## Sn(100) on Pd2Si(11−21) (Fe2P structure)
r2SCAN+rVV10 results
ideal work of separation: 1.72 J m-2
W_adh (upper limit 2 × metal surface energy): 1.19 J m-2
angle of contact: 0 deg
interlayer distance at the interface: 2.12 Å

## AlGaAs2(100) [zincblende (110)] with a ZnSnP2(110) overlayer
r2SCAN+rVV10 results
remark: not checked against measurements
valence-band edge of ZnSnP2 above that of AlGaAs2: -0.03 eV
conduction-band edge of ZnSnP2 above that of AlGaAs2: -0.11 eV

## monolayer ZrS2 on TiTe2
r2SCAN+rVV10 results
unrelaxed work of separation W_sep: 0.267 J m-2
equilibrium interlayer distance deq: 3.374 Å
WF of the contact: 5.018 eV
change in E_vac after adding the 2D layer: 0.325 eV

## ThP(100)/LaYO3(100)
r2SCAN+rVV10 with HSE06 band edges results
remark: this method failed a lab check: a barrier's change between two metals on one substrate
electron Schottky barrier: 2.15 eV
hole Schottky barrier: 4.20 eV

## film of Nb3B4(001) on monoclinic HfZrO4(001) [ferroelectric hafnia (100)]
r2SCAN+rVV10 results
remark: this method failed a lab check: work of separation
ideal work of separation: 2.59 J m-2

## Ag(111) on ZnWO4(010) (wolframite structure)
r2SCAN+rVV10 results
interlayer distance at the interface: 2.46 Å

## crystalline CuV on top of a-Al2O3, with 7 interfacial O atoms per nm²
r2SCAN with HSE06 band edges results
remark: a learned potential made the glass; doubtful
hole Schottky barrier: 4.068 eV

## Hf dissolved in Ag at 800 K
r2SCAN results
Gibbs energy of GB segregation: -0.078 eV
ΔE_seg (deepest site): -0.124 eV
excess volume per solute atom: 3.389 Å³

## TaV2 on GaP(001)
r2SCAN with HSE06 band edges results
remark: this method failed its lab check
electron Schottky barrier: 1.30 eV
hole Schottky barrier: 0.94 eV

## rhombohedral Ga2O3(01-12) with a CaMoO4(001) overlayer
r2SCAN+rVV10 with HSE06 band edges results
valence-band edge of CaMoO4 above that of Ga2O3: -1.18 eV
conduction-band edge of CaMoO4 above that of Ga2O3: -1.00 eV

## YSb deposited on AlGaN2(0001)
r2SCAN results
γ_int: 0.83 J m-2

## In(101)/zircon-structured ScPO4(100) interface
r2SCAN+rVV10 results
remark: this method failed a lab check: a work of adhesion's change between two substrates
ideal work of separation: 0.41 J m-2
W_adh (upper limit 2 × metal surface energy): 0.41 J m-2
angle of contact: 101 deg

## film of Co2FeAl(110) on Si(110)
r2SCAN+rVV10 results
minimum interfacial distance: 2.21 Å
interface dipole Δ: -0.03 eV

## LaOs2 deposited on CdS(0001)
r2SCAN results
γ_int: -1.71 J m-2

## In0.1875Al0.0625Ga0.75N/GaN heterostructure on a (0001) GaN substrate
HSE06 with spin–orbit coupling results
conduction-band edge of GaN above that of In0.1875Al0.0625Ga0.75N: 0.417 eV
calculated energy gap of In0.1875Al0.0625Ga0.75N: 2.653 eV
calculated energy gap of GaN: 3.223 eV

## La5Si3 deposited on Si(100), with In segregation
r2SCAN with HSE06 band edges results
remark: this method failed its lab check
electron Schottky barrier: 0.41 eV
hole Schottky barrier: 0.71 eV